HSE06 gives P_Si-Hᵢ in 3C-silicon carbide (3C polytype, charge +1, spin 1/2, about C3v symmetry, nucleus: C with 4 Si at 1.87 to 1.90 Å, 3.56 Å from the atom with the most spin, mean of 3 alike) (remark: this charge is never the stable one) a ¹³C hyperfine A-tensor eigenvalue closest to zero of 7.08 MHz, an A(¹³C) principal value (second largest in magnitude) of 7.12 MHz, a largest-magnitude principal value of the ¹³C hyperfine tensor of 7.76 MHz and a core polarisation term of the ¹³C isotropic HFCC of 0.28 MHz.
HSE06 predicts that C_O-Ge_Al in α-aluminum oxide (charge 0, spin 1/2, about C1 symmetry, nucleus: C with 1 Ge at 1.83 Å and 3 Al at 1.91 to 2.03 Å, part of the defect and with the most spin) has a ¹³C hyperfine A-tensor eigenvalue closest to zero of -21.5 MHz, an A(¹³C) principal value (second largest in magnitude) of -22.2 MHz, a largest-magnitude principal value of the ¹³C hyperfine tensor of 179 MHz and a core polarisation term of the ¹³C isotropic HFCC of -75.1 MHz.
HSE06 gives Be_C-Be_C in diamond (carbon) (charge +1, spin 1/2, about Cs symmetry, nucleus: C with 4 C at 1.54 Å, 2.45 Å from the atom with the most spin, mean of 2 alike) a ¹³C hyperfine A-tensor eigenvalue closest to zero of 9.72 MHz, an A(¹³C) principal value (second largest in magnitude) of 9.80 MHz, a largest-magnitude principal value of the ¹³C hyperfine tensor of 23.2 MHz and a core polarisation term of the ¹³C isotropic HFCC of -4.43 MHz.